1. CHOH* dissociation to COH* + H* at the (110) surface of molybdenum: r²SCAN+rVV10//rev-vdW-DF2 (remark: the same calculation in rev-vdW-DF2 missed its lab check) forward barrier E_a,fwd, referenced to the adsorbed reactant 0.15 eV
2. the reaction CCHCCHC* → CCHC* + CHC* on Ru(0001): RPBE//rev-vdW-DF2 forward barrier E_a,fwd, referenced to the adsorbed reactant 1.20 eV